Ti2Nb4CN5 (space group P1), neutral Ti vacancy (next to 6 N), 36-atom cell, from the pure elements by HSE06 (remark: doubtful: it includes the strain energy of another functional's geometry) => E_f 2.2 eV
SnGeSiO6 (space group P312, no. 149), O(i)[0] defect, 27-atom cell, from the pure elements by PBEsol => E_f 3.6 eV
NaSrAs (space group F-43m, no. 216), Li(i)[0] defect, 24-atom cell, from the pure elements by PBEsol => E_f 0.7 eV
CoPtSi (space group F-43m, no. 216), V(Co)[0] defect, 24-atom cell, from the pure elements by r²SCAN => E_f 0.8 eV
BaIr2PdGa4 (space group R-3m), neutral Ga vacancy (13-fold site), 32-atom cell, from the pure elements by LDA (remark: doubtful: it includes the strain energy of another functional's geometry) => E_f 2.6 eV
SnGe5Si2 (space group Pm, no. 6), Si(Sn)[0] defect, 32-atom cell, from the pure elements by r²SCAN => E_f -0.3 eV
Sc3GaAl2N6 (space group P-3m1, no. 164), Al(Ga)[0] defect, 48-atom cell, from the pure elements by r²SCAN => E_f -2.4 eV
SrAg2BiF8 (space group P-1, no. 2), V(F)[0] defect (next to 1 Ag, 1 Bi and 1 Sr), 36-atom cell, from the pure elements by HSE06 (remark: doubtful: it includes the strain energy of another functional's geometry) => E_f 0.9 eV
BaLaPd2Sb2 (space group P-3m1, no. 164), V(Pd)[0] defect, 24-atom cell, from the pure elements by HSE06 (remark: doubtful: it includes the strain energy of another functional's geometry) => E_f 1.5 eV
Co8Pt (space group I4/mmm), neutral H interstitial, 27-atom cell, Pt-rich by HSE06 (remark: doubtful: it includes the strain energy of another functional's geometry) => E_f -0.2 eV
SrZn3Ga9 (space group P-1, no. 2), V(Ga)[0] defect (6-fold site), 26-atom cell, from the pure elements by PBEsol => E_f 0.3 eV
TaMo2 (space group P-3m1, no. 164), B(i)[0] defect, 36-atom cell, Mo-rich by HSE06 (remark: doubtful: it includes the strain energy of another functional's geometry) => E_f 1.0 eV
Ba3Hf2MnO9 (space group P-3m1, no. 164), Li(i)[0] defect, 30-atom cell, from the pure elements by r2SCAN+rVV10 (remark: doubtful: it includes the strain energy of another functional's geometry) => E_f 0.5 eV
LaZnAl2Si (space group I4mm), neutral Si-on-Zn antisite, 25-atom cell, from the pure elements by HSE06 (remark: doubtful: it includes the strain energy of another functional's geometry) => E_f 0.2 eV
TaNb14Sn (space group P4/mmm, no. 123), V(Nb)[0] defect (site 4 of 5), 32-atom cell, from the pure elements by HSE06 (remark: doubtful: it includes the strain energy of another functional's geometry) => E_f 2.5 eV
Mo2GaB (space group P63/mmc), neutral B-on-Ga antisite, 32-atom cell, from the pure elements by PBEsol => E_f 1.8 eV
HfPd3 (space group Pm-3m, no. 221), V(Pd)[0] defect, 32-atom cell, Hf-rich by r²SCAN => E_f 1.3 eV
Mg2VO3 (space group C2/m, no. 12), Mg(V)[0] defect, 48-atom cell, from the pure elements by PBEsol => E_f -2.3 eV
SnGe11Si2 (space group Cm, no. 8), V(Ge)[0] defect (site 9 of 11), 42-atom cell, from the pure elements by r²SCAN (remark: doubtful) => E_f 2.6 eV
PtSeTe (space group P2_1/m, no. 11), Pt(Se)[0] defect, 24-atom cell, from the pure elements by PBEsol => E_f 1.0 eV
Cs2ThCl6 (space group P-3m1, no. 164), V(Cl)[0] defect, 27-atom cell, from the pure elements by r²SCAN => E_f 4.6 eV
W2Mo2GeSi7 (space group P4mm, no. 99), V(Ge)[0] defect, 48-atom cell, from the pure elements by HSE06 (remark: doubtful: it includes the strain energy of another functional's geometry) => E_f 2.5 eV
In2Ga2P3As (space group Amm2, no. 38), In(P)[0] defect (site 1 of 2), 32-atom cell, from the pure elements by r²SCAN => E_f 2.6 eV
Ba2Bi2S5 (space group C2/m, no. 12), H(i)[0] defect, 36-atom cell, from the pure elements by PBEsol => E_f 0.9 eV